Simulation summary

At the HSE06 with spin–orbit coupling level, orthorhombic Bi2TeS5 (Cmcm, no. 63) shows a carrier concentration n = p in the undoped material at 300 K of 3.3e+14 cm⁻³, a carrier concentration n = p in the undoped material at 600 K of 3.1e+17 cm⁻³ and a carrier concentration n = p in the undoped material at 900 K of 4e+18 cm⁻³.

According to r2SCAN with spin–orbit coupling, Sr6Se5 (C2/m) (remark: The undoped crystal's own electrons and holes change the coefficient by 10 μV/K or more up to 10¹⁸ per cm³ at 300 K, up to 10²⁰ at 600 K and up to 10²⁰ at 900 K, and the second set's often at heavier doping and lower temperature too. Those values, of which some even have their sign reversed, hang on the gap, and on giving electrons and holes the same relaxation time. r2SCAN usually makes a gap too narrow. HSE06 gives these bands a gap of 0.71 eV) has a carrier concentration n = p in the undoped material at 300 K of 3.5e+16 cm⁻³, a carrier concentration n = p in the undoped material at 600 K of 5.9e+18 cm⁻³ and a carrier concentration n = p in the undoped material at 900 K of 3.8e+19 cm⁻³.

According to HSE06 with spin–orbit coupling, monoclinic LaAs2P3 (P21/m, no. 11) has a carrier concentration n = p in the undoped material at 300 K of 2.4e+18 cm⁻³, a carrier concentration n = p in the undoped material at 600 K of 1.8e+19 cm⁻³ and a carrier concentration n = p in the undoped material at 900 K of 4.7e+19 cm⁻³.

According to HSE06 with spin–orbit coupling, NbOI2 (C2) has a carrier concentration n = p in the undoped material at 900 K of 1.5e+16 cm⁻³.

According to HSE06 with spin–orbit coupling, monoclinic silver tetrachloroaurate (C2/c, no. 15) has a carrier concentration n = p in the undoped material at 900 K of 3.8e+15 cm⁻³.

At the r2SCAN with spin–orbit coupling level, orthorhombic lead dioxide (Pnma, no. 62) (remark: The undoped crystal's own electrons and holes change the coefficient by 10 μV/K or more up to 10²¹ per cm³ at 300 K, up to 10²¹ at 600 K and up to 10²¹ at 900 K, and the second set's often at heavier doping and lower temperature too. Those values, of which some even have their sign reversed, hang on the overlap, and on giving electrons and holes the same relaxation time. r2SCAN can close a real gap. HSE06 gives these bands a gap of 0.50 eV) shows a carrier concentration n = p in the undoped material at 300 K of 1.7e+19 cm⁻³, a carrier concentration n = p in the undoped material at 600 K of 4.2e+19 cm⁻³ and a carrier concentration n = p in the undoped material at 900 K of 8e+19 cm⁻³.

According to HSE06 with spin–orbit coupling, trigonal ZrCu2P2 (P-3m1, no. 164) has a carrier concentration n = p in the undoped material at 300 K of 6e+20 cm⁻³, a carrier concentration n = p in the undoped material at 600 K of 6.2e+20 cm⁻³ and a carrier concentration n = p in the undoped material at 900 K of 6.6e+20 cm⁻³.

At the HSE06 with spin–orbit coupling level, monoclinic Cu2CdGeTe2Se2 (C2, no. 5) shows a carrier concentration n = p in the undoped material at 600 K of 1.3e+16 cm⁻³ and a carrier concentration n = p in the undoped material at 900 K of 3.3e+17 cm⁻³.